Q: What does r2SCAN give for the Be_Ga-H_i associate in β-Ga2O3 [C2/m] (charge 0, on the Ga site with 4 O at 1.84 to 1.87 Å)?
A: The Bader effective charge of an individual Ga atom at a distance of 3.0 Å from the defect center is 1.91 e, the mean Bader charge per atom for 2 Ga atoms lying 3.6 Å from the defect center is 1.90 e, the mean Bader charge per atom for 2 O atoms lying 3.6 Å from the defect center is -1.31 e and the Bader effective charge of an individual O atom at a distance of 3.8 Å from the defect center is -1.30 e.

Task: estimate the PBEsol ΔSCF on r2SCAN+rVV10 geometries result for a C atom (in C2H6N; bonded to 3 H and N; one of 2 alike) of reacted Ta(NMe2)5 (split into C8H24FN4Ta (with F from the slab, with no bond to the surface) and C2H6N (on Si)) on Si(100)-(2×1), with one F on each dimer atom (coverage 0.85 per nm²) (remark: its lab check passed, but had no case like this; other products may be lower).
Answer: C 1s BE (vs. E_vac of the adsorbate-free surface, one-point calibration to experiment) 291.09 eV

Task: estimate the r2SCAN result for an In atom (bonded to 6 O; 3.86 Å from the defect) at interstitial H (charge -1; as H on metal; nearest metals In at 1.8 Å, In at 2.0 Å, Ga at 2.9 Å, In at 3.1 Å and In at 3.3 Å) in amorphous In-Ga oxide (In:Ga = 3:1) (remark: such values missed their lab check, which had only other elements; a learned potential made the glass; usually not the lowest form at this charge).
Answer: nuclear quadrupole interaction constant C_Q(¹¹⁵In) -142 MHz and η (EFG) 0.83

Task: estimate the rev-vdW-DF2 result for Cl2 on clean Ni(111) (coverage 1.20 per nm², reacted: split into 2 × Cl (on Ni), 1 Cl-Cl bond opened).
Answer: shortest Cl(adsorbate)-Ni(surface) bond length 2.27 Å

Task: estimate the r2SCAN on HSE06 geometries result for Ga on Si's site next to Ti on Si's site in 4H-SiC [P63mc] (4H polytype, charge 0, spin 1/2, on the hexagonal site of Si and the quasi-cubic site of Si, about Cs symmetry, nucleus: C with 4 Si at 1.87 to 1.89 Å, 2.99 Å from the atom with the most spin, mean of 2 alike) (remark: probably depends on the cell's size; in a test radical the isotropic part was over 25% off the all-electron value).
Answer: ¹³C Fermi contact term a 3.91 MHz and ¹³C anisotropic hyperfine parameter b (A∥ = a + 2b) 2.87 MHz

Task: estimate the rev-vdW-DF2 result for Nb_4/ML-MoSe2 (ML = monolayer) (lowest form found, unreacted with the surface) (remark: the same calculation in r2SCAN+rVV10 missed its lab check; rests on an intact structure that is metastable against reacting with the surface).
Answer: ΔE of fission into supported clusters of size 2 and 2 3.90 eV

Q: What does r2SCAN+rVV10 give for the reaction Hf-O + H2S → Hf-SH + H-O of one molecule with one Hf-O bond in HfSiO4 (amorphous) (at one 2 Å bond picked for a low transition state, with the attacked Hf bonded to 6 O, and the leaving O to 1 Si and 1 Hf at an angle of 164° to the bond) (remark: this method missed its lab check on reaction energies; a learned potential made the glass; other bonds change too; the search is unsure in glasses with a metal; the attacked bond doesn't fully break)?
A: The ΔE_rxn (vs. free molecule + empty glass, negative = favourable) is -0.65 eV.

Q: What does RPBE on r2SCAN geometries give for the recoil ejection of SO3 from the surface of MoS2 monolayer with 5.7 added O atoms/nm² (kick along the outward normal to the group SO3 as a whole with ligands that it shared with its neighbours, which has 1 S-Mo, 1 S-O and 1 O-Mo bonds to the surface and whose S lies 1.18 Å below the highest atom, 1.40 nm² cell at 0 K) (remark: not checked against measurements)?
A: The unrelaxed binding energy of SO3 (cost of removal as a neutral unit, all atoms fixed) is 4.39 eV.

Task: estimate the RPBE result for a dangling orbital on arsenic back-bonded to one In and two Ga atoms close to where Al2O3 meets the In0.5Ga0.5As(110) surface (1.0 Å into the In0.5Ga0.5As from interface 1, the upper (110) face of In0.5Ga0.5As against Al2O3, total charge 0, reaction: among the atoms of As• + HCl, a step that breaks As-Ga, Al-O, Al-O, Al-O, Al-Cl and O-H and forms As-Cl, Ga-O, Al-O, Al-H, O-Al, Al-O and Al-H) (remark: one path at one site in one model; a more direct path may be much lower; may include a change elsewhere in the stack; not checked against measurements).
Answer: energy of the transition state with respect to the neutral dangling bond plus free HCl 3.28 eV

Task: estimate the r2SCAN result for Ti_i diffusion in ZrSi2 [Cmcm] (axes c < a < b).
Answer: Q_B(Ti, TS) from Bader charge analysis 0.99 e, magnetic moment of Ti at the transition state 0 Bohr magnetons, saddle-point relaxation volume 19.1 Å^3, closest Ti-Si contact in the saddle-point configuration 2.42 Å and closest Ti-Zr contact in the saddle-point configuration 2.68 Å

Task: estimate the r2SCAN-D4//ωB97X-D3(BJ) result for the precursor complex in the gas-phase ligand metathesis of CoCl2 with Zn(C2H5)2 giving Co(C2H5)Cl and Zn(C2H5)Cl (quartet) (remark: not checked against measurements).
Answer: enthalpy relative to the separated reactants at 298 K -46.0 kJ/mol

Q: What does PBEsol give for Zn and Hf co-doped wurtzite AlN (8.33% and 8.33% of cation sites, respectively) ((0001) film at 0% biaxial strain, one quasi-random Al40Zn4Hf4N48 cell, lowest unconstrained path found for polarization reversal in 48 formula units) (remark: not checked against measurements)?
A: The polarization switching barrier is 80.8 meV per formula unit.

Q: What does r2SCAN+rVV10 give for Mg,W-codoped polar orthorhombic HfO2 (Pca2₁) with 6.25% Mg and 6.25% W on the cation sites (stress-free, one quasi-random Hf28Mg2W2O64 cell, single domain, axis 1 the long one and 3 along the polarization as counted from fluorite) (remark: not checked against measurements)?
A: The e33 piezoelectric coefficient is -1.47 C/m², the e31 piezoelectric coefficient is -2.06 C/m², the e32 piezoelectric coefficient is -1.48 C/m², the e15 piezoelectric coefficient is -0.32 C/m² and the e24 piezoelectric coefficient is 0.64 C/m².

Task: estimate the r2SCAN result for an O atom (bonded to 2 Ga and 1 Zn; 3.32 Å from the defect) at interstitial H (charge +1; as a hydroxyl; nearest metals Ga at 2.4 Å, Ga at 2.5 Å, Zn at 2.8 Å, Zn at 2.8 Å and Ga at 3.0 Å) in amorphous Ga-Zn-O with Ga:Zn = 1:1 (remark: not checked against measurements; a learned potential made the glass; without the cell's charged background, about 0.2 eV higher per unit of positive charge; with the core hole its sign may differ).
Answer: O 1s binding energy shift without final-state effects, relative to the O average in the defect-free film 0.16 eV and O 1s binding energy shift in the initial-state approximation, relative to the same atom without the defect 0.08 eV

Q: What does rev-vdW-DF2//r2SCAN+rVV10 give for the reaction GeCl3* → GeCl2* + Cl* (decomposition of an adsorbed fragment; the group's Cl moves to a surface Ge atom that is two bonds from its site, and its Ge atom bonds to a surface Ge atom that is two bonds from its site) at the two atoms of one dimer (Ge-GeCl3 and Ge-Cl) on Ge-terminated Si(001)-(2×1), clean apart from the reaction site, with Ge as the top atomic layer (2.36 nm² cell) (remark: not checked against measurements)?
A: The E_rxn to the product, at the best site located is -0.37 eV.

Task: estimate the r2SCAN result for an Mo atom inserted into amorphous Ta50Si20N30 (relaxed from the largest voids, mean over sites) (remark: not checked against measurements; a learned potential made the glass; the glass settled further at some sites; an estimate, as the glass settled further at some sites).
Answer: E_sol vs. bulk Mo 0.27 eV

Task: estimate the HSE06-D3(BJ)//r2SCAN+rVV10 result for the etch step *NH2 + *NH → *N + NH3(g) (NH3 forming from NH2 and a neighbouring NH; once the site has reacted with 3 HBr) on bare β-Si3N4(0001) (1.50 nm² cell) (remark: not checked against measurements; the surface is metastable, as it has a lower form).
Answer: desorption energy E_des of the volatile product 2.19 eV

Task: estimate the RPBE ΔSCF on r2SCAN+rVV10 geometries result for an O atom (bonded to 3 Al of the surface) of reacted Mo(CO)6 (split into C6MoO5 (on Al) and O (on Al)) on uncovered (111) face of aluminum (coverage 0.91 per nm²) (remark: its lab check passed, but had no case like this; other products may be lower).
Answer: BE(O 1s) relative to the Fermi edge with single-line experimental calibration 530.81 eV

Q: What does r2SCAN give for Cl on O's site in amorphous InGaZnO4 (charge +1, as a chloride ion, with Cl bonded to Zn at 2.24 Å, Zn at 2.62 Å) (remark: a learned potential made the glass)?
A: The highest harmonic vibrational frequency of the defect atoms (host fixed) is 259 cm⁻¹ and the Bader charge q_Bader of that Cl is -0.65 e.

Q: What does transition-state theory on rev-vdW-DF2//r2SCAN+rVV10 give for the etch step *TaF + *F → TaF2(g) (the Ta is an adatom, and takes F from the terrace) on Ta(110) with 3.3×10¹⁴ cm⁻² F adsorbed on the terrace (1.23 nm² cell) (remark: not checked against measurements; a higher saddle may lie on the way; its electronic state is in doubt; the products lie above the transition state)?
A: The log10 k for crossing the barrier at 25 °C (k in s⁻¹) is 3.9, the log10 k for crossing the barrier at 250 °C (k in s⁻¹) is 7.7 and the log10 k for crossing the barrier at 600 °C (k in s⁻¹) is 9.7.

Q: What does r2SCAN give for an O atom (neighbours Ga at 1.94 Å (which has 5 O), Ga at 1.98 Å (5 O), Zn at 1.99 Å (4 O), Zn at 2.48 Å (4 O); 2.53 Å from the defect) at an O vacancy (charge 0; the missing O was bonded to 1 In and 2 Zn; nearest metals Zn at 1.6 Å, In at 1.6 Å, Zn at 1.9 Å, Ga at 3.4 Å and Ga at 3.6 Å) in amorphous InGaZnO_x (In/Ga/Zn molar ratio 1/2/1) (remark: not checked against measurements; a learned potential made the glass; with the core hole its sign may differ)?
A: The O 1s binding energy shift without final-state effects, relative to the O average in the defect-free film is -0.01 eV and the O 1s binding energy shift in the initial-state approximation, relative to the same atom without the defect is 0.38 eV.

Task: estimate the ωB97M-V//ωB97X-D3(BJ) result for gaseous VO(OEt)3 (name: triethoxooxovanadium).
Answer: vanadium 3d content of the orbital containing the added electron in the relaxed negative ion 78 %, oxygen 2p content of the orbital containing the added electron in the relaxed negative ion 14 %, fraction of the relaxed anion's excess-electron orbital outside the occupied free-atom shells 5 % and rms radius of the anion orbital holding the extra electron after geometry relaxation 1.2 Å

Task: estimate the DD-RSH-CAM result for the point defect Au_Ta in ferroelectric LiTaO3 (remark: the carriers may be the host's own; a charge may not be stable; a further charge may be stable).
Answer: upper limit of the stable charge-state range 4 e

Q: What does rev-vdW-DF2 on r2SCAN+rVV10 geometries give for one NH3 molecule in borophosphosilicate glass with three B and two P to 14 Si (modelled as Si28B6P4O75) (at one cell's bottleneck, in a ring of 9 Si, 1 B, 2 P and 12 O atoms, centred 2.25 Å from the nearest atom of the undisturbed glass, closest contact H to O 2.10 Å) (remark: not checked against measurements; the glass is a bond-switching model; the barrier is only a lower bound for its path; a lower path may be missing)?
A: The bottleneck energy of the easiest permeation path through the glass, relative to the permeant in vacuum is 0.21 eV and the overall diffusion barrier along the optimal minimum-energy path (MEP) through the glass, referenced to the lowest-energy site is 1.57 eV.